Computed values

When S on a lattice site neighboring interstitial Ni in diamond cubic Si (Fd-3m) is calculated with HSE06, the binding energy E<sub>b</sub> (> 0 is attractive) for E<sub>F</sub> at the VBM is 0.14 eV, the binding energy E<sub>b</sub> (> 0 is attractive) for E<sub>F</sub> at midgap is 0.23 eV and the binding energy E<sub>b</sub> (> 0 is attractive) for neutral pair from neutral constituents is 0.56 eV. We ran HSE06 on a C dopant on an Al site neighboring a Ge dopant on an Al site in α-Al<sub>2</sub>O<sub>3</sub> (remark: C_Al–Ge_Al(-4) can rearrange into a lower defect; C_Al–Ge_Al(-4) has rearranged away from the named sites; the host may rearrange around C_Al–Ge_Al(-4); C_Al–Ge_Al(-4) may not be converged; the host may rearrange around C_Al(-3)) and found that its binding energy E<sub>b</sub> (> 0 is attractive) for C<sub>Al</sub><sup>-3</sup> + Ge<sub>Al</sub><sup>-1</sup> → (C<sub>Al</sub>-Ge<sub>Al</sub>)<sup>-4</sup> is 1.23 eV.